DFT results

## monoclinic BaFe(AsO₄)₂ in C2/m, No. 12
r2SCAN+U and HSE06 results
wavenumber of the highest-lying longitudinal polar phonon: 902 cm-1

## Fe(SCN)2 in C2/m
r2SCAN+rVV10 and HSE06 results
wavenumber of the highest-lying longitudinal polar phonon: 2183 cm-1